Computed values

Q: What does WC give for ε-Ti2N (-4.5% uniaxial strain along [001], other dimensions held)?
A: The D(E) averaged from about 0.2 eV below to about 0.2 eV above EF is 0.471 states/eV per atom.

Q: What does DFT (PBEsol) give for Nb2Pd intermetallic [Fmmm]?
A: The D(E) averaged from about 0.2 eV below to about 0.2 eV above EF is 0.703 states/eV per atom, the ⟨vF⟩ is 4.972 10⁵ m/s, the GH is 68.52 GPa, the Young's modulus (Voigt–Reuss–Hill average) is 184.7 GPa, the Voigt-Reuss-Hill Poisson ratio ν_VRH is 0.348 and the longitudinal wave velocity of the polycrystalline aggregate is 5.452 km s⁻¹.

Task: estimate the DFT-LDA result for tantalum selenide (Ta2Se) [P4/nmm] (-3% biaxial strain in the (001) plane).
Answer: D(E) averaged from about 0.2 eV below to about 0.2 eV above EF 0.750 states/eV per atom

Q: What does DFT (PBEsol) give for calcium manganese oxide (CaMnO2) [P4/mmm] (remark: not the ground state)?
A: The D(E) averaged from about 0.2 eV below to about 0.2 eV above EF is 0.294 states/eV per atom, the ⟨vF⟩ is 2.555 10⁵ m/s, the degree of spin polarisation around EF is -62.23 % and the largest atomic spin magnetic moment is 3.027 μ_B.